HfPd6Cd (P4/mmm) by DFT (PBEsol) -> bulk modulus 180 GPa
Cd2Mg5O7 (R3m) by MACE-MPA-0+D3(BJ) (machine-learned potential) -> bulk modulus 106 GPa
Mn2FeOsSi8 (I4/mmm) by PET-OMat-S (machine-learned potential) -> bulk modulus 165 GPa
BaCa2PBi (P4mm) by PET-MAD-S 1.6 (machine-learned potential) -> bulk modulus 27 GPa
Hf3 W2 (R-3m) by PET-OMAD-S (machine-learned potential) -> bulk modulus 140 GPa
Pb1 Si1 Sn2 (C2) by DFT-LDA -> bulk modulus 50 GPa
Ti4B2PSe (P-6m2) by DFT (PBEsol) -> bulk modulus 159 GPa
Pb3 Sr1 Te4 (Cmmm) by DFT (PBEsol) -> bulk modulus 42 GPa
Ba1 Sr1 Zn1 (F-43m) by HSE06 hybrid DFT -> bulk modulus 14 GPa
Al1 Ge2 La1 Ti1 (I-4m2) by PET-OMat-S (machine-learned potential) -> bulk modulus 83 GPa
In3Al2As4Sb (Imm2) by DFT (PBEsol) -> bulk modulus 58 GPa
Hg1 Mg1 Se4 Zn2 (R3m) by PET-OMat-S (machine-learned potential) -> bulk modulus 48 GPa